Simulation summary

According to PBEsol, a (001)-cut slab of CsI (cesium iodide) (thickness ≈ 8 Å, Rb substituted for the outermost Cs) has a mean nearest-neighbor separation of 3.557 Å, an out-of-plane distance between the outermost atoms of 3.663 Å and a distance from a substituted site to the nearest host atom in the film of 3.557 Å. According to PBEsol, Ga3NPAs (010) (Cm, #8) (film thickness 5.5 Å) has a mean nearest-neighbor separation of 2.076 Å, a slab thickness between the outermost nuclei of 4.455 Å and a minimum distance between any two atoms of 1.861 Å. According to rVV10, a nanosheet of NiPS4 (C2/m, #12) (number of layers: 2) has a mean nearest-neighbor separation of 2.107 Å, an out-of-plane distance between the outermost atoms of 9.448 Å and an average spacing between neighboring layers of 5.936 Å. At the PBEsol level, intermetallic TaVRu2 (110) (P4/mmm, #123) (film thickness 6.2 Å) shows a mean nearest-neighbor separation of 2.564 Å, a slab thickness between the outermost nuclei of 4.183 Å and a minimum distance between any two atoms of 2.495 Å. According to PBE, a (11-20)-oriented surface of GaAlP2 (gallium aluminum phosphide) (R3m, #160) (film thickness 7.8 Å) has a mean nearest-neighbor separation of 2.352 Å, a slab thickness between the outermost nuclei of 6.257 Å and a minimum distance between any two atoms of 2.340 Å. At the PBEsol level, the (100) surface of Co2Si (Pnma) (7.2 Å film) shows a mean nearest-neighbor separation of 2.274 Å, a slab thickness between the outermost nuclei of 6.347 Å and a minimum distance between any two atoms of 2.213 Å. According to PBE, β-RuP4 (010) (P-1, #2) (film thickness 13.2 Å) has a mean nearest-neighbor separation of 2.233 Å, a slab thickness between the outermost nuclei of 12.55 Å and a minimum distance between any two atoms of 2.164 Å. According to PBEsol, a (001)-cut slab of NaAsF6 (film thickness ~8 Å, plane indexed on the ordered lattice, Cl replacing the outermost F atoms) has a mean nearest-neighbor separation of 1.887 Å, an out-of-plane distance between the outermost atoms of 8.800 Å and a distance from a substituted site to the nearest host atom in the film of 2.165 Å.